InSn (P2$_1$/m, no. 11); r2SCAN; density of states within about 0.2 eV of the Fermi level: 0.454 states/eV per atom; mean Fermi velocity: 11.62 10⁵ m/s; Drude plasma energy (mean over directions): 9.966 eV; resistivity times mean free path, ρλ (mean over directions): 7.316 10⁻¹⁶ Ω m²
TaNb$_2$WP$_4$ (Pmm2, no. 25); OFR2; density of states within about 0.2 eV of the Fermi level: 0.408 states/eV per atom
T′-phase La$_2$CuO$_4$, +2% biaxial strain in the (001) plane, other dimensions held; vdW-DF3-opt1; density of states within about 0.2 eV of the Fermi level: 0.163 states/eV per atom; energy relative to the unstrained cell: 11.98 meV/atom; mean in-plane stress, positive in tension: 6.916 GPa
MoSi2-type Ti$_2$Pd (I4/mmm, no. 139), -4.5% biaxial strain in the (100) plane; r2SCAN+D3(BJ); density of states within about 0.2 eV of the Fermi level: 0.747 states/eV per atom; mean Fermi velocity: 3.674 10⁵ m/s; energy relative to the unstrained cell: 49.29 meV/atom; mean in-plane stress, positive in tension: -10.09 GPa
Ti2AgAl3 (Cmmm), -0.75% biaxial strain in the (010) plane; PBEsol; density of states within about 0.2 eV of the Fermi level: 0.488 states/eV per atom; energy relative to the unstrained cell: 1.172 meV/atom; mean in-plane stress, positive in tension: -1.641 GPa
rock salt InSe (Fm$\bar{3}$m, no. 225), +2.25% biaxial strain in the (001) plane; TPSS; density of states within about 0.2 eV of the Fermi level: 0.476 states/eV per atom; mean Fermi velocity: 8.202 10⁵ m/s
Ta$_5$V (Cmmm, no. 65), +0.75% biaxial strain in the (010) plane; PBEsol; density of states within about 0.2 eV of the Fermi level: 1.452 states/eV per atom; energy relative to the unstrained cell: 1.608 meV/atom; mean in-plane stress, positive in tension: 1.913 GPa
Ag3ZnIn2 (P4/mmm), on the lattice of Mg3ZnIn2; PBEsol; density of states within about 0.2 eV of the Fermi level: 0.342 states/eV per atom; Drude plasma energy (mean over directions): 7.905 eV; Drude plasma energy (in the basal plane): 8.055 eV; Drude plasma energy (along c): 7.596 eV; resistivity times mean free path, ρλ (mean over directions): 9.697 10⁻¹⁶ Ω m²; resistivity times mean free path, ρλ (in the basal plane): 9.277 10⁻¹⁶ Ω m²